DFT results

We ran HSE06 on GaAl3N3P [Cm] and found that its mean atomic volume is 12.8 Å^3/atom.
We ran r2SCAN on the Nb-V-Fe compound Nb2V3Fe [R-3m] (ε_biax = +1.5% in the (0001) plane) (remark: without LO-TO splitting) and found that its highest phonon wavenumber at q = 0 (without LO–TO splitting) is 400 cm⁻¹.
When the Zr-Ti-Zn compound ZrTiZn4 [F-43m] is calculated with r2SCAN, the magnetic moment is 0.43 μ_B/atom.
We ran EAM (force field) on the Ni-Ag-Au compound Ni8AgAu [P2/m] (remark: without LO-TO splitting) and found that its highest phonon wavenumber at q = 0 (without LO–TO splitting) is 289 cm⁻¹.
We ran MACE-MPA-0 (machine-learned potential) on Hg4ZnSSe4 [R3m] (on the lattice of Cd4ZnSSe4) (remark: without LO-TO splitting) and found that its highest phonon wavenumber at q = 0 (without LO–TO splitting) is 245 cm⁻¹.
When GaAl2P2Sb [I-4m2] is calculated with PBEsol, the transverse wave speed cT in a polycrystalline solid is 3.270 km/s and the Debye temperature (elastic) is 381.2 K.
We ran SevenNet-0 (machine-learned potential) on BaRh3Ga2 [P6/mmm] and found that its mean atomic volume is 19.0 Å^3/atom.
When RbNaZnS2 (rubidium sodium zinc sulfide) [C2/c] (shear strain of +5.4% between the [010] and [100] directions) is calculated with r2SCAN, the mean nearest-neighbour distance is 2.611 Å, the shortest Na–neighbor distance in the first coordination shell is 2.686 Å and the maximum distance from Na to its first-shell neighbors is 2.766 Å.
When galena (PbS) (uniaxial [110] strain of +3%, laterally clamped) is calculated with LDA, the strain energy is 7.342 meV/atom and the uniaxial normal stress (compression negative) is 3.098 GPa.
When the In-Sn-Pb compound In8SnPb [C2/m] is calculated with HSE06, the mean atomic volume is 27.3 Å^3/atom.
We ran HSE06 on Ga3AlP2As2 [Pmm2] and found that its computed E_gap is 1.89 eV.
We ran mTASK on the Zr-Au-Al compound ZrAuAl [F-43m] (biaxially strained by +2% in the (001) plane, cell otherwise fixed) and found that its computed E_gap is 0.98 eV.
When MgTaN2 (magnesium tantalum nitride) [R-3m] is calculated with r2SCAN, the electronic density of states near the Fermi level (within about 0.2 eV) is 0.254 states/eV per atom, the average vF is 6.865 10⁵ m/s, the direction-averaged ωp is 5.625 eV, the basal-plane Drude plasma energy ħω_p is 6.586 eV, the bare c-axis plasma frequency ωp,c is 2.861 eV and the mean ρ0 × λ over crystal directions is 11.16 10⁻¹⁶ Ω m².
When BaSrLaTaO6 [Cm] is calculated with HSE06, the computed smallest direct gap is 5.407 eV.
We ran r2SCAN on the Sr-Ca-Zn compound SrCa2Zn2 [Cmmm] (remark: without LO-TO splitting) and found that its highest phonon wavenumber at q = 0 (without LO–TO splitting) is 173 cm⁻¹.
We ran PET-OMat-S (machine-learned potential) on TaNb2SiC4 [P3m1] and found that its elastic constant C44 is 33.55 GPa, its Poisson's ratio νH in the Hill approximation is 0.367, its vL (polycrystal) is 6.218 km/s, its transverse wave speed cT in a polycrystalline solid is 2.854 km/s and its Debye temperature (elastic) is 402.7 K.
We ran r2SCAN+D3(BJ) on 4Hb-TaS2 (ε_biax = -2.25% in the (11-20) plane) and found that its lowest Γ-point phonon frequency excluding acoustic modes (imaginary reported as negative) is 23.17 cm⁻¹.
We ran PBEsol on Ru4Hf3Si [Im-3m] and found that its mean atomic volume is 15.4 Å^3/atom.
We ran PBEsol on the Sc-Ir-Co compound ScIrCo4 [F-43m] and found that its elastic constant C44 is 103.9 GPa, its maximum atom-resolved spin moment is 1.595 μB, its Poisson's ratio νH in the Hill approximation is 0.309, its vL (polycrystal) is 5.666 km/s, its transverse wave speed cT in a polycrystalline solid is 2.976 km/s and its Debye temperature (elastic) is 428.9 K.
We ran MS-PBEl on AlB3As4 [R3m] (at 20 gigapascals) and found that its electronic density of states near the Fermi level (within about 0.2 eV) is 0.107 states/eV per atom.
We ran HSE06 on SrPdPt2O6 (strontium palladium platinum oxide) [Cmmm] (ε_biax = +3% in the (100) plane) (remark: doubtful) and found that its computed smallest direct gap is 1.408 eV.
We ran SevenNet-0+D3(BJ) (machine-learned potential) on AcScWO6 (actinium scandium tungsten oxide) [P312] (remark: without LO-TO splitting) and found that its highest phonon wavenumber at q = 0 (without LO–TO splitting) is 711 cm⁻¹.
We ran HSE12s on YScCS [R3m] and found that its mean atomic volume is 17.0 Å^3/atom.
When scheelite ZrGeO4 (ε_biax = -0.75% in the (001) plane) is calculated with PET-MAD-S 1.6 (machine-learned potential), the strain energy is 1.763 meV/atom and the direction-averaged in-plane stress σip (positive for tension) is -3.630 GPa.